Simulation summary

When the hafnium titanium nitride HfTi5N5 (C2/m, #12) is calculated with DFT (r2SCAN), the resistivity times mean free path along worst axis is 19.0 ×10⁻¹⁶ Ω m².

When AgBCl4 (P-42c, #112) is calculated with DFT (r2SCAN), the r2SCAN gap without the coupling is 4.28 eV.

When Fe2TiGa intermetallic (P4/mmm, #123) is calculated with DFT (r2SCAN), the mean Bader charge (Fe) is -0.43 e, the mean Bader charge (Ti) is 1.24 e and the mean Bader charge (Ga) is -0.37 e.

When the calcium silver scandium sulfide CaAgScS3 (Cmcm, #63) is calculated with DFT (r2SCAN), the energy above hull is 125 meV/atom, the cohesive energy is 4.62 eV/atom and the density is 3.92 g/cm³.

When HfTa5Mn6 (Cmmm) is calculated with DFT (r2SCAN), the colour CIELAB (L*) is 81, the colour CIELAB (a*) is 0.00, the colour CIELAB (b*) is -2 and the colour CIELAB (C*) is 2.

When CuBiOS (C2221, #20) is calculated with r2SCAN shifted to the HSE06 gap, the refractive index at long wavelengths is 2.73, the electronic permittivity is 7.43, the refractive index at 589 nm is 3.03, the birefringence at long wavelengths is 0.065, the birefringence at 589 nm is 0.169 and the onset of direct absorption at 1 per μm is 2.24 eV.

When NbFeIrZn intermetallic (F-43m, #216) is calculated with DFT (r2SCAN), the electrons per atom (filled shells, Zn 3d) is 9.9 and the band centre from the Fermi level (filled shells, Zn 3d) is -7.31 eV.

We ran DFT (r2SCAN) on the lanthanum lead selenide La5Pb3Se (P63/mcm, #193) and found that its electrons per atom (filled shells, Pb 6p) is 3.0, its band centre from the Fermi level (filled shells, Pb 6p) is -1.48 eV, its electrons per atom (filled shells, Se 4p) is 4.4 and its band centre from the Fermi level (filled shells, Se 4p) is -4.12 eV.

When Sr3LaAl8 intermetallic (R3m, #160) is calculated with DFT (r2SCAN), the absorption of a small sphere in water (400 to 700 nm) is 17 μm²/μm³ and the absorption of a small sphere in water (700 to 1350 nm) is 5.0 μm²/μm³.

We ran DFT (r2SCAN) on La2MnAgN (P4/mmm) and found that its field gradient Vzz (La) is -21.1 ×10²¹ V/m², its field gradient's asymmetry (La) is 0.02, its quadrupole coupling size (La) is 105 MHz, its highest NQR line (La) is 22.5 MHz, its field gradient Vzz (Mn) is -15.4 ×10²¹ V/m² and its field gradient's asymmetry (Mn) is 0.00.

When the tantalum gallium carbide Ta3GaC (Cmcm, #63) is calculated with DFT (r2SCAN), the interband ε2 (0.5 eV) is 47, the interband ε2 (0.75 eV) is 39, the interband ε2 (1 eV) is 33, the interband ε2 (1.25 eV) is 29, the interband ε2 (1.5 eV) is 25 and the interband ε2 (2 eV) is 22.

We ran r2SCAN+rVV10 on the rubidium bismuth cadmium selenide RbBiCdSe3 (P21/m, #11) and found that its energy above hull is 21 meV/atom, its cohesive energy is 2.97 eV/atom, its density is 5.57 g/cm³ and its formation energy with spin-orbit coupling is -0.784 eV/atom.

When Rh4Hf3Ge2Si2 (Immm, #71) is calculated with DFT (r2SCAN), the plasma frequency is 3.22 eV, the rms Fermi velocity is 3.71 ×10⁵ m/s, the resistivity times mean free path is 20.5 ×10⁻¹⁶ Ω m², the lowest plasma frequency is 2.38 eV, the highest plasma frequency is 4.24 eV and the resistivity times mean free path along best axis is 13.2 ×10⁻¹⁶ Ω m².

When Nb14VMo (P4/mmm) is calculated with DFT (r2SCAN), the net moment is 0.00 μB/atom.

We ran DFT (r2SCAN) on Sr2PtIrO6 (C2/m) and found that its energy of formation is -1.77 eV/atom.

When Sc5Ru4Pb intermetallic (P4/mmm, #123) is calculated with DFT (r2SCAN), the states at Fermi level with spin-orbit coupling is 0.43 per eV per atom.